elementary step cyclo[C(CCH₂)CCHCHCH]* → cyclo[C(CCH)CCHCHCH]* + H* on the Al/Ni-terminated NiAl(110) surface | harmonic transition-state theory on optB88-vdW//rev-vdW-DF2 (remark: the same calculation in rev-vdW-DF2 missed its lab check on barriers) | log₁₀ of the forward rate constant kf (s⁻¹) at 200 °C: 3.8 | log₁₀ of the forward rate constant kf (s⁻¹) at 300 °C: 5.5 | log₁₀ of the forward rate constant kf (s⁻¹) at 400 °C: 6.7 | log10(k_rev/s⁻¹) at 300 °C, per site at unit coverages: 7.1
cleavage of fluorine from surface-bound AlCl₂F, with AlCl₂ and F both staying adsorbed, on Al₃Ti(110) terminated by aluminum | harmonic transition-state theory on r2SCAN+rVV10//rev-vdW-DF2 (remark: the same calculation in rev-vdW-DF2 missed its lab check on barriers) | log₁₀ of the forward rate constant kf (s⁻¹) at 200 °C: 5.8 | log₁₀ of the forward rate constant kf (s⁻¹) at 300 °C: 7.1 | log₁₀ of the forward rate constant kf (s⁻¹) at 400 °C: 8.0 | log10(k_rev/s⁻¹) at 300 °C, per site at unit coverages: 10.9 | log10 of the reaction probability per gas-surface collision at 300 °C: 0.0